Simulation summary

Sr6RhSb2, (10-10) film, about 8 Å thick (on the ordered crystal's own axes) by DFT-HSE06 => density of states within about 0.2 eV of the Fermi level 0.452 states/eV per atom
orthorhombic CuGeO3 (Pmma) by PBEsol+SOC (remark: not the ground state; doubtful: the moment doesn't fit the electron count, so bands are partly filled on this k-mesh) => largest spin moment on one atom 0.613 μB, largest orbital moment on one atom, in size 0.038 μB
Mo2PtTi3 (Cmmm) by OFR2 => density of states within about 0.4 eV of the Fermi level 0.844 states/eV per atom
alpha-O5V2(100) surface, 3.5 Å film by PET-OMat-S (machine-learned potential) => surface energy 0.37 J/m2
L21 AlCo2Zr by PBEsol+DMFT => largest lasting moment of a d shell in the paramagnet 0.387 μB, largest instantaneous moment of a d shell 1.432 μB, mass enhancement of the quasiparticles 1.726
antifluorite K2Po(111) surface, 4.8 Å film by DFT-PBEsol => surface energy 0.15 J/m2
SnTa8(110) surface (I4/mmm), 6.9 Å film by DFT-r2SCAN => work function 4.87 eV
Cd2OS(010) surface (Cm), 5.8 Å film by DFT-HSE06 => calculated smallest direct gap 2.293 eV
InRuSc (I4mm) by DFT-r2SCAN => volume 18.1 Å³/atom
BrNb24Te7 (Pmmm), middle pair by DFT-PBEsol (remark: doubtful) => interaction energy of the pair (negative for attraction) -0.007 eV
S3SeZr5 (Cm) by AM05 (remark: doubtful: it includes the strain energy of another functional's geometry) => energy of mixing from Zr5Se4 and Zr5S4 in the I4/m structure 1.129 meV/atom
Cl6NaRb2Rh(11-20) surface (P-3m1), 10.4 Å film by DFT-PBEsol => calculated smallest direct gap 1.380 eV
S10Sn2Ti2Zr (P3m1), N at the S position (NS) (site 6 of 10), 1 in 30 by rVV10 => substitution energy 2.74 eV
ClHOTh (R-3m), sheet, 1 layer by TM => ionization potential 7.96 eV
As3In4S4SbSn4 (R3m) by DFT-PBEsol => formation energy -0.20 eV/atom
As3Ga3InP (Pmm2), neutral P-site vacancy (VP), 32-atom cell, from the pure elements by SevenNet-0 (machine-learned potential) => formation energy 1.92 eV